First-principles data

When a single Rh atom on unsupported monolayer hexagonal BN with a one-ring, six-atom pore is calculated with RPBE on r2SCAN+rVV10 geometries (remark: the same calculation in r2SCAN+rVV10 missed its lab check), the adsorption energy at the most stable site, relative to the isolated atom (positive = bound) is 5.73 eV and the energy at the global minimum site vs. adatom on the pristine sheet is -5.13 eV.
We ran r2SCAN meta-GGA on an In atom (bonded to 6 O; 3.36 Å from the defect) at interstitial H (charge -1; as H on metal; nearest metals Zn at 1.6 Å, In at 1.8 Å, In at 3.4 Å, In at 3.4 Å and Zn at 3.4 Å) in InGaZnO₄ quenched into the amorphous state at 3 K ps⁻¹ (remark: not checked against measurements; a learned potential made the glass; usually not the lowest form at this charge; includes a lasting rearrangement of the glass; without the cell's charged background, about 0.2 eV higher per unit of positive charge; with the core hole its sign may differ) and found that its initial-state In 1s binding energy relative to the average for indium in the defect-free film is -0.20 eV and its In 1s binding energy shift without final-state effects, relative to the same atom in the absence of the defect is 0.04 eV.
When gaseous SnMe3(OPh) is calculated with PBE0-D3(BJ), the total dipole moment is 3.17 D, the HOMO energy, E_HOMO is -5.96 eV, the computed frontier orbital energy gap is 5.43 eV, the E_ZPVE is 531.3 kJ mol⁻¹, the S°(298 K) is 516 J/(mol K) and the harmonic ν̃ of the most intense IR band is 782 cm^-1.
When N segregated to the Ir(111)/Ru(0001) coherent interface (one solute atom per 0.77 nm², matched at 1:1 surface cells, rotated by 0°, Ru strained by 0.5% and 0.5%) is calculated with DFT (PBEsol) (remark: not checked against measurements; an idealized interface, with no sites tried inside the Ru), the E_seg,min (from a bulk Ir interstitial site, negative if bound) is -0.79 eV.
When Hf-substituted GaN in the rocksalt structure (cation-site occupancy: 12.5% Hf, 4.17% compensating vacancies) (stress-free, one quasi-random Ga40Hf6N48 cell) is calculated with DFT (PBEsol) (remark: the same calculation in r2SCAN+rVV10 missed its lab check), the relative energy (wurtzite phase = 0) is 548.2 meV per formula unit.
When H2O adsorbed on a full inhibitor layer of benzotriazole (bound by benzotriazole + NH2* → C6H4N3* + NH3; 3.4 per nm²) on amorphous Si3N4 with 4.3 NH2 and 4.3 NH per nm² (1.16 nm² cell) is calculated with transition-state theory on optB88-vdW//r2SCAN+rVV10 (remark: r2SCAN+rVV10 missed its lab check on layers' densities and losses; one patch of a glass that a learned potential made; the slab has a lower form), the activation energy of non-dissociative desorption at 250 °C (Arrhenius) is 0.54 eV, the common logarithm of k_des in s⁻¹ for the molecularly adsorbed species leaving intact at 150 °C is 9.3, the common logarithm of k_des in s⁻¹ for the molecularly adsorbed species leaving intact at 250 °C is 10.5, the common logarithm of k_des in s⁻¹ for the molecularly adsorbed species leaving intact at 350 °C is 11.4 and the common logarithm of k_des in s⁻¹ for the molecularly adsorbed species leaving intact at 450 °C is 11.9.
We ran PBEsol ΔSCF on r2SCAN+rVV10 geometries on a C atom (bonded to 3 H and C; one of 3 alike) of intact adsorbed GaEt3 on bare (0001)-oriented ruthenium surface (coverage 0.99 per nm²) (remark: not checked against measurements; at best metastable, as a reacted form is lower) and found that its C 1s core-electron binding energy shift (ΔCEBE) from C bonded to 3 H and C in an isolated GaEt3 molecule, with the adsorbate-free slab's work function added is -0.80 eV.
We ran HSE06 hybrid DFT on the O-site N dopant in amorphous InGaZnO (In/Ga/Zn = 1/4/1) (at an O site originally bonded to Ga at 1.82 Å, Zn at 1.96 Å, In at 2.08 Å, Fermi level at the conduction band minimum, against ½N2 and ½O2) (remark: a learned potential made the glass; not checked against measurements, and a related check on crystals missed; one site in one model) and found that its E_form, charge state +1 is 6.01 eV and its E_form, charge state -1 is 4.01 eV.
When Si on N's site in wurtzite AlN [P63mc] (charge +1, spin 1, about Cs symmetry, nucleus: N with 4 Al at 1.86 to 1.90 Å, 3.04 Å from the atom with the most spin, mean of 2 alike) is calculated with HSE06 hybrid DFT, the isotropic ¹⁴N hfcc is 8.12 MHz, the ¹⁴N anisotropic hyperfine constant b (A∥ = a + 2b) is 2.25 MHz, the quadrupolar coupling constant CQ for nitrogen-14 is 0.26 MHz, the nuclear quadrupole coupling asymmetry η is 0.79, the integrated spin magnetization in the atom's Voronoi volume is 0.087 electrons and the s-orbital spin population in the atom's PAW sphere is 0.006 electrons.
When gaseous AlCl(OH)2 (name: chlorodihydroxoaluminium) is calculated with B2GP-PLYP-D3(BJ)//ωB97X-D3(BJ) (remark: not checked against measurements), the VIE is 12.00 eV, the adiabatic ionization potential is 11.15 eV, the EA (adiabatic) is 0.40 eV and the vertical detachment energy (VDE) of the anion is 1.77 eV.
We ran RPBE + defect scattering theory on interstitial C in HfSi2 [Cmcm] (remark: not checked against measurements) and found that its orientationally averaged specific residual resistivity (dilute limit) is 39.7 μΩ cm per at.%.
When gaseous ScHEt2 (name: diethylhydridoscandium) is calculated with PBE0-D3(BJ)//ωB97X-D3(BJ) (remark: not checked against measurements), the VIE is 8.11 eV, the adiabatic ionization potential is 7.43 eV, the AEA (anion rearranges) is 0.48 eV and the vertical detachment energy of the rearranged anion is 0.82 eV.
We ran r2SCAN on r2SCAN+rVV10 geometries on the reaction Si-N + H2 → Si-H + H-N of one molecule with one Si-N bond in hydrogenated amorphous silicon carbonitride (SiCN:H) with 39% H (modelled as Si36N22C28H54) (at one 1.75 Å bond picked for a low transition state, with the attacked Si bonded to 2 N and 2 C, and the leaving N to 1 H and 2 Si at angles of 108° and 115° to the bond) (remark: barely checked against measurements; the glass is a bond-switching model; probably about 0.2 eV too low, to judge by coupled cluster on molecules; the highest of 2 saddles; the attacked bond doesn't fully break) and found that its barrier height ΔE‡ relative to the infinitely separated molecule and glass is 1.67 eV and its activation barrier ΔE‡ referenced to the molecule's most stable precursor state at the bond is 1.69 eV.
We ran rev-vdW-DF2 on the reaction Ru(tmm)(CO)* → Ru(tmm)* + CO* on Ru/Si-terminated CsCl-type RuSi(110) (tmm: trimethylenemethane) (remark: this method puts whole depositions too far uphill) and found that its reaction energy with each species adsorbed separately is 0.32 eV.
We ran LC-ωPBE-D3(BJ)/SMD//B3LYP-D4 on the breaking of the Si-Ge bond in a cluster model of SiGe, SiH₂(GeH₃)-GeH₃, on reaction with NH₃ in the aqueous phase (3 further explicit waters, etchant at 1 mol/L, direct path with no adduct) (remark: this method missed its lab check; ωB97M-V's barriers for Ge and SiGe are far above those from measured etch rates) and found that its activation free energy at 25 °C (largest rise from the reactants or any earlier minimum) is 134.7 kJ mol⁻¹ and its log10 of the pseudo-first-order Eyring rate constant per bond in s⁻¹ at 25 °C and 1 mol/L etchant is -10.8.
We ran ωB97M-V//ωB97X-D3(BJ) on H₂O⁺ formation by elimination of neutral BCl from gas-phase BCl(OH₂)⁺ (remark: not checked against measurements) and found that its fragmentation energy at 0 K is 5.19 eV.
We ran PBE0-D3(BJ) on the gas-phase reaction BBr3(thf) → BBr3 + THF (thf: tetrahydrofuran) and found that its B-O internuclear distance to the outgoing ligand in the undissociated reactant is 1.554 Å, its overall Wiberg-Mayer bond order between the leaving ligand and the rest of the complex is 0.67, its inverse compliance constant of the breaking bond is 184 N/m, its net Bader charge on the leaving group in the reactant is 0.02 e and its unrelaxed electronic dissociation energy is 197 kJ mol⁻¹.
When Pca2₁ HfO₂ with Ca on 3.12% and Nb on 6.25% of the cation sites (stress-free, one quasi-random Hf29Nb2CaO64 cell, single domain, axis 1 the long one and 3 along the polarization as counted from fluorite) is calculated with DFT-LDA (remark: not checked against measurements), the elastic modulus C44 is 93 GPa, the elastic modulus C55 is 99 GPa and the elastic modulus C66 is 140 GPa.
We ran transition-state theory on HSE06-D3(BJ)//r2SCAN+rVV10 on the reaction OH* + ethanedithiol → C2H5S2* + H2O (ethanedithiol = 1,2-ethanedithiol) on amorphous HfO₂ surface bearing 6.7 OH groups per nm² (1.19 nm² cell, gas at 10 Pa) (remark: r2SCAN+rVV10 missed its lab check on sticking probabilities; a lower path may exist; one patch of a glass that a learned potential made; the product isn't quite the equation's) and found that its log10 of the net rate per site in s⁻¹ at 150 °C, ignoring competing reactions is 4.3, its log10 of the net rate per site in s⁻¹ at 250 °C, ignoring competing reactions is 4.4, its log10 of the net rate per site in s⁻¹ at 350 °C, ignoring competing reactions is 4.2 and its log10 of the net rate per site in s⁻¹ at 450 °C, ignoring competing reactions is 4.0.
We ran r2SCAN meta-GGA on an interstitial chromium atom (Crᵢ) in zinc blende gallium arsenide [F4̄3m, no. 216] and found that its Bader charge on Cr for defect charge state q = +1 is 0.76 e.
When the W impurity on the (100) surface of Cu (copper) [Fm3̄m, no. 225] (unreconstructed, with the step along [011], on the vicinal (9 -1 1) surface with terraces 11.4 Å wide, one W per 7.6 Å of step) is calculated with DFT (PBEsol) (remark: not checked against measurements), the step-edge binding energy Eb (most favourable terrace site to most favourable step site, positive for attraction to the step) is 0.74 eV, the change in step energy per unit length on moving W from the terrace to the step is -98 meV/Å, the log₁₀ of the step/terrace Boltzmann population ratio per site at 25 °C (lowest-energy site of each, dilute limit) is 12.5, the log₁₀ of the step/terrace Boltzmann population ratio per site at 200 °C (lowest-energy site of each, dilute limit) is 7.9 and the log₁₀ of the step/terrace Boltzmann population ratio per site at 400 °C (lowest-energy site of each, dilute limit) is 5.6.
When an I atom (bonded to Si of the surface) of reacted SiH2I2 (split into H2ISi (on Si) and I (on Si)) on clean (100) surface of silicon with p(2×2) ordering of buckled dimers (coverage 0.85 per nm²) is calculated with r2SCAN+rVV10 (remark: other products may be lower), the I(adsorbate)-Si(surface) bond distance is 2.49 Å and the height h above the top non-H atom of the adsorbate-free slab is 2.0 Å.
When wurtzite GaN with Y on 16.7% of the cation sites ((0001) film at -1% biaxial strain, one quasi-random Ga40Y8N48 cell) is calculated with r2SCAN+rVV10, the ECN of Ga is 4.0, the mean bond length at Ga sites is 1.951 Å, the ECN of Y is 4.0, the mean bond length at Y sites is 2.205 Å, the ECN of N is 3.8 and the mean bond length at N sites is 1.970 Å.
When hexagonal SiC (4H, P6₃mc) with 1.0×10²¹ Al atoms/cm³ occupying 2.08% of the Si positions (periodic array of neutral dopants, site beside 4 C (hexagonal), at the undoped r2SCAN lattice, site symmetry 3m, no spin-orbit coupling) is calculated with TASK on r2SCAN geometries (remark: the same calculation in HSE06 missed its lab check; another form is close in energy, and other methods may prefer it), the computed dopant-induced band-gap change ΔEg between host-derived band edges is -0.004 eV.
We ran rev-vdW-DF2 on the reaction IrCl(CO)3(g) + 1/2 chd(g) → Ir(s) + 1/2 C6H6(g) + 3 CO(g) + HCl(g) (chd: 1,3-cyclohexadiene) (remark: this method missed its lab check, putting depositions too far uphill) and found that its reaction energy (electronic) is 1.84 eV, its reaction free energy ΔG(T = 200 °C, pi = 1 bar for each gas) is -0.31 eV, its reaction free energy ΔG(T = 300 °C, pi = 1 bar for each gas) is -0.70 eV and its reaction free energy ΔG(T = 400 °C, pi = 1 bar for each gas) is -1.10 eV.
We ran r2SCAN+rVV10//rev-vdW-DF2 on the reaction Nb(N(CH3)2)2* + H* → Nb(N(CH3)2)* + HN(CH3)2* on Si-terminated NbSi2(10-12) (remark: the same calculation in rev-vdW-DF2 missed its lab check) and found that its transition-state energy relative to the separately adsorbed reactants is 1.48 eV.
We ran rev-vdW-DF2 with HSE06 band edges on interstitial O in Si2CN4 [Aea2] (with the pure elements as reservoirs) (remark: a lower state may be missing; not checked against measurements) and found that its formation energy for EF in the middle of the band gap is -0.03 eV and its most stable charge state with the Fermi level at midgap is -2 e.
We ran r2SCAN ΔSCF on HSE06 geometries on a Si atom (bonded to 1 O at 1.64 Å and 3 Si at 2.34 to 2.43 Å; bonded to the added O; 0.7 Å into the Si from the interface) at a Si dangling bond (backed by three Si, a model of the Pb1 centre) with added OH (charge 0; 0.5 Å into the amorphous SiO2 from the interface) in a stack of SiO₂ film on the Si(001) substrate (remark: atoms' shifts narrowly missed their lab check; one small model of the interface; the frozen core made Si's shifts 12% too large in test molecules) and found that its Si 2p core-level binding-energy shift ΔEB from the average peak position inside the pristine silicon is 0.86 eV.
We ran r2SCAN molecular dynamics on the recoil ejection of O from the surface of α-quartz SiO2(0001) with 9.7 F per nm² (kick along the outward normal to the O atom, which has 2 O-Si bonds to the surface and lies 1.87 Å below the highest atom, 1.44 nm² cell at 0 K, one trajectory after a recoil of 12.62 eV) and found that its O height change z(4.5 fs) − z(0) is 0.54 Å, its O height change z(9.67 fs) − z(0) is 1.06 Å, its O height change z(16.24 fs) − z(0) is 1.56 Å, its O height change z(25.05 fs) − z(0) is 2.07 Å, its O height change z(34.27 fs) − z(0) is 2.51 Å and its O height change z(48.98 fs) − z(0) is 3.03 Å.
We ran r2SCAN meta-GGA on an In atom (bonded to 6 O; 3.75 Å from the defect) at an O vacancy (charge 0; the missing O was bonded to 4 In; nearest metals In at 1.8 Å, In at 2.2 Å, In at 2.9 Å, In at 3.0 Å and In at 3.1 Å) in In₂O₃ in the amorphous state (remark: not checked against measurements; a learned potential made the glass; it may ionize in a larger cell; includes a lasting rearrangement of the glass; with the core hole its sign may differ) and found that its initial-state In 1s binding energy relative to the average for indium in the defect-free film is 0.21 eV and its In 1s binding energy shift without final-state effects, relative to the same atom in the absence of the defect is 0.11 eV.
We ran B2GP-PLYP-D3(BJ)//ωB97X-D3(BJ) on the gas-phase dissociative ionization e⁻ + HfF(OH)2 → Hf(OH)2 + F⁺ + 2 e⁻ (remark: not checked against measurements) and found that its thermochemical threshold at 0 K is 24.03 eV.
We ran ωB97M-V//ωB97X-D3(BJ) on the gas-phase dissociation BMeCl2 → BMeCl + Cl (remark: not checked against measurements) and found that its dissociation energy at 0 K is 5.29 eV.